When the (110) surface of Mg2TaPt3 (P4/mmm) (8.1 Å film) is calculated with DFT (LDA), the density of states within about 0.2 eV of the Fermi energy is 0.583 states/eV per atom.